Computed values

## Pb3Hf2TiO9 [P3m1], neutral Ti-on-Pb antisite (site 1 of 3), 30-atom cell
r2SCAN results
net magnetic moment of the simulation cell (spin only): 2.002 μB
largest local magnetic moment (spin contribution): 1.402 μB

## tetragonal K2Mg2AsSb [No. 99]
DD-RSH-CAM results
computed band gap: 1.95 eV

## trigonal TiMn2S6 [No. 164]
r²SCAN+rVV10 results
N(E) within ~0.4 eV of E_F: 0.142 states/eV per atom
degree of spin polarisation around E_F: 26.42 %
largest local magnetic moment (spin contribution): 3.134 μB

## Sc3Pt7Si4 [P-1], Hf substituting for Sc (16-fold site), 1 in 6
r2SCAN results
N(E) within ~0.4 eV of E_F: 0.447 states/eV per atom

## Sr3CaAl8 [R3m], K substituting for Sr (next to 12 Al, 3 Ca and 1 Sr), 1 in 12
r2SCAN results
length of lattice vector a: 5.793 angstrom
lattice constant c: 28.38 angstrom
mean dopant-site bond length (CN = 16): 3.443 angstrom
volumetric strain based on volume per atom: 0.202 %

## (110)-oriented tetragonal Ir3Co4Pt surface [No. 99], 7.5 Å slab
HSE06 results
work function Φ: 4.86 eV

## rhombohedral YScN2 [No. 166], neutral Vac_Y, supercell of 28 atoms
r2SCAN results
average outward displacement of the defect's nearest neighbors: 0.159 angstrom
maximum host-atom displacement: 0.161 angstrom

## (001)-oriented orthorhombic SrNiO3 surface [No. 62], 8.0 Å slab
r2SCAN results
work function Φ: 6.19 eV

## trigonal Sr2RuGa6 [No. 147], Ge_Ga, on 1 of 18 sublattice sites
r2SCAN results
N(E) within ~0.4 eV of E_F: 0.397 states/eV per atom

## triclinic Sc3AuO6 [No. 2], neutral Au_Sc (6-fold site), vs. pure elements, 30 atoms/cell
PBEsol results
energy of formation: 9.56 eV

## tetragonal MgAgCu2 [No. 139]
EAM (force field) results
incompressibility: 106 GPa

## rhombohedral Ti3Si5C8 [No. 160]
PBEsol results
remark: doubtful: the cell is unstable against strain in DFT
stiffness matrix element C11: 375.2 GPa
stiffness matrix element C12: 118.0 GPa
stiffness matrix element C13: 93.60 GPa
stiffness matrix element C33: 422.7 GPa
stiffness matrix element C44: -20.46 GPa

## Hf2NbAg [P4/mmm], (110) surface, 9.5 Å film
HISS results
computed band gap: 0.00 eV

## monoclinic WAs2 [No. 12], Pt_W, Pt doping level: 16.7%
r2SCAN results
N(E) within ~0.4 eV of E_F: 0.391 states/eV per atom

## Mg7InCu2Ga2 [I212121], far pair
HSE06 results
N(E) within ~0.4 eV of E_F: 0.319 states/eV per atom

## rhombohedral La2Sc3 [No. 166]
HSEsol results
N(E) within ~0.2 eV of E_F: 0.883 states/eV per atom

## Ca4GeTe5 [I4]
LDA results
mean atomic volume: 29.2 Å³/atom

## (110)-oriented cubic NbMnRuIr surface [No. 216], 6.5 Å slab
HSE06 results
computed band gap: 0.00 eV

## orthorhombic HfRuSi [No. 62]
PBEsol results
N(E) within ~0.4 eV of E_F: 0.469 states/eV per atom
G_VRH: 89.22 GPa
Young's modulus E in the Hill approximation: 233.9 GPa
VRH Poisson's ratio: 0.311
longitudinal wave velocity of the polycrystalline aggregate: 5.444 km/s
polycrystalline transverse sound velocity: 2.851 km/s

## triclinic W3CrB4 [No. 1]
r²SCAN+SOC results
N(E) within ~0.4 eV of E_F: 0.416 states/eV per atom

## C11b Cr2Al, Nb_Al, on 1 of 9 sublattice sites
PBEsol results
N(E) within ~0.4 eV of E_F: 0.780 states/eV per atom

## monoclinic CaLaCuTe3 [No. 11]
vdW-DF results
computed band gap: 0.57 eV

## trigonal TaWMo2C4 [No. 156]
HSE06 results
N(E) within ~0.2 eV of E_F: 0.256 states/eV per atom

## Sc3RuCo2Ga3 [P31m]
r2SCAN results
length of lattice vector a: 7.082 angstrom
lattice constant c: 3.264 angstrom

## triclinic RbNbI4Cl2 [No. 2]
PET-OMAD-S (machine-learned potential) results
remark: doubtful: the cell and its end members may not have kept one structure
enthalpy of mixing ΔH_mix from the R-3 end members RbNbCl6 and RbNbI6: 7.770 meV/atom

## triclinic In2Ga2Al2N3AsP2 [No. 1]
r2SCAN results
average distance from In to the nearest atom: 2.291 angstrom

## (100)-oriented tetragonal In2AsSb surface [No. 129], 8.5 Å slab
mBEEF results
remark: doubtful: it includes the strain energy of another functional's geometry
γ_surf: 0.29 J m-2

## orthorhombic AgC4N3 [No. 46], As_C (site 3 of 3), on 1 of 32 sublattice sites
HSE06+D3(BJ) results
computed energy gap between occupied and unoccupied states: 1.345 eV
net magnetic moment of the simulation cell (spin only): 1 μB
largest local magnetic moment (spin contribution): 0.410 μB

## (001)-oriented monoclinic CuBiO3 surface [No. 14], 4.2 Å slab
PBEsol results
computed direct band gap: 0.323 eV

## monoclinic Bi5AsSb2Se4Te8 [No. 6]
MACE-MPA-0 (machine-learned potential) results
remark: doubtful: it includes the strain energy of another functional's geometry
E_form: -0.22 eV per atom

## rhombohedral CsAuF6 [No. 166]
TM results
remark: doubtful: it includes the strain energy of another functional's geometry
E_form: -1.58 eV per atom

## Th2Pd2In [P4/mbm]
BEEF-vdW results
computed band gap: 0.00 eV